First-principles data

DFT-LDA predicts that a neutral missing Ge atom in AgGeAsO5 (C2/c) (32-site supercell) has a net spin magnetic moment per cell of 0.000 μ_B and a largest single-site spin moment (m_max) of 0.000 μ_B.

r²SCAN predicts that Pt5Cu7 (C2/m) has an a-axis lattice constant of 8.838 Å, a cell parameter along the b axis of 8.136 Å and a lattice parameter c of 4.508 Å.

rVV10 predicts that MnS6F2 (C2/m) (remark: not the ground state; doubtful) has a harmonic mean of the directional hole effective masses of 3.221 m_e.

HISS gives a neutral missing O atom (site 1 of 3) in KCr3O8 (P-1) (36-site supercell) a theoretical largest Eg near the Fermi energy of 2.905 eV, a theoretical ε(lowest unoccupied) − ε(highest occupied) of 2.905 eV, a net spin magnetic moment per cell of 11 μ_B and a largest single-site spin moment (m_max) of 2.518 μ_B.

mBEEF predicts that MgSc5Pt4 (P4/mmm) has a theoretical electronic band gap of 0.00 eV.

EAM (force field) predicts that Au3Ag (P6_3/mmc) has a volume of 16.9 Å3/atom.

r2SCAN+rVV10 gives Fe incorporated on the Pb sublattice (site 2 of 2) in Pb3O4 (lead tetroxide) (Pbam) (site fraction 1/12) (remark: doubtful: it relaxed to a cell whose proportions differ from the given one's by over 8%) a ΔE_sub of 0.67 eV.

HSE predicts that a neutral missing In atom (site 2 of 3) in In7AlP8 (Fmm2) (32-site supercell) has a theoretical largest Eg near the Fermi energy of 1.421 eV and a theoretical ε(lowest unoccupied) − ε(highest occupied) of 0.000 eV.

DFT-LDA predicts that SrBe2N2 (I4/mcm) has a theoretical Eg^dir of 1.912 eV.

vdW-DF-C09 predicts that the RuCuAl2 (110) surface (Fm-3m) (10.5 Å thick) (remark: doubtful: it includes the strain energy of another functional's geometry) has a γ_surf of 1.91 J m-2.

HSE predicts that the (11-20) surface of PdNiAuIn2 (P3m1) (6.6 Å film) (remark: doubtful: it includes the strain energy of another functional's geometry) has a γ_surf of 0.93 J m-2.

r²SCAN gives neutral Ta on the Hf site in HfTa5C6 (P-3m1) (48-site supercell) a N(E) within ~0.4 eV of EF of 0.287 states/eV per atom.

HSE06+D3(BJ) predicts that a sheet of Ni2PTe2 (P6_3/mmc) (3-layer slab) has a workfunction of 4.46 eV.

MEAM (force field) predicts that the Fe2CoNi3 (11-20) surface (P-3m1) (7.4 Å thick) has a γ_surf of 2.11 J m-2.

GGA-PBEsol predicts that Ti2RuNiSb2 (I-42d) has a volume of 17.8 Å3/atom.

DD-RSH-CAM predicts that a neutral missing Zn atom (site 2 of 2) in ZnMoO4 (zinc molybdenum oxide) (C2/m) (24-site supercell) has a theoretical largest Eg near the Fermi energy of 5.648 eV and a theoretical ε(lowest unoccupied) − ε(highest occupied) of 5.648 eV. In experiments on undoped ZnMoO4 (wolframite, P2/c), the band gap is 3.22 eV.

r2SCAN+rVV10 predicts that Mn4GaAl5 (C2/m) has a magnetization M of 1.15 μB/atom.

r2SCAN+D3(BJ) predicts that Sn incorporated on the Cu sublattice in CuC2N3 (copper(I) dicyanamide) (Cmcm) (site fraction 1/6) (remark: doubtful) has a net spin magnetic moment per cell of 0.125 μ_B and a largest single-site spin moment (m_max) of 0.018 μ_B.

MS1 predicts that Mg7PdC4 (Amm2) (pair arrangement: intermediate) has a pair interaction energy E_int (negative values indicate attraction) of -0.700 eV.

MS-PBEl predicts that MgPtAgGa (F-43m) has a N(E) within ~0.2 eV of EF of 0.299 states/eV per atom and a ⟨vF⟩ of 10.96 10⁵ m/s.

HSE predicts that Fe incorporated on the Zr sublattice in ZrGeO4 (zirconium orthogermanate) (C2/c) (site fraction 1/4) has a theoretical ε(lowest unoccupied) − ε(highest occupied) of 0.310 eV, a net spin magnetic moment per cell of 4 μ_B and a largest single-site spin moment (m_max) of 4.001 μ_B.

PET-OMat-S (machine-learned potential) gives AlBN2 (P3m1) a volume of 8.4 Å3/atom.

OFR2 predicts that Sb incorporated on the Sn sublattice (site 2 of 2) in NbPd12Sn3 (P4/mmm) (site fraction 1/6) (remark: doubtful: it includes the strain energy of another functional's geometry) has a ΔE_sub of 0.67 eV.

r²SCAN predicts that W2SnS5Te (Cm) has an electron effective mass m* of 1.29 m_e.